Simulation summary

* HgBO2 (P-1, #2): r2SCAN+rVV10 formation energy from the elements -1.73 eV/atom
* LiMn3VN4 (P-43m, #215): r2SCAN+rVV10 formation energy from the elements -0.64 eV/atom
* Ba4N2Te (P2/m, #10): r2SCAN formation energy from the elements -0.97 eV/atom
* LiSrAs (P-6m2): r2SCAN formation energy from the elements -1.18 eV/atom
* NpVB4 (Cmmm, #65), nonmagnetic calculation: r2SCAN formation energy from the elements -0.51 eV/atom
* Mn3Ti2O8 (C2/m, #12): r2SCAN formation energy from the elements -2.62 eV/atom
* Ca2CuFeO4 (Imma, #74): r2SCAN+rVV10 formation energy from the elements -2.16 eV/atom
* Ac4BiO4Br (C2/m): r2SCAN formation energy from the elements -3.11 eV/atom